Calculated properties

Task: estimate the r²SCAN result for the Σ5 (310)[001] symmetric tilt CSL boundary in L1₂ Al3Sc with Sc substituted by Zn (most energetically favourable site, 1 impurity atom per 1.06 nm²).
Answer: minimum Zn-Al distance from the solute 2.81 Å, minimum Zn-Sc distance from the solute 2.89 Å, Bader charge of solute Zn -0.36 e and Voronoi volume VV of solute Zn 20.1 Å3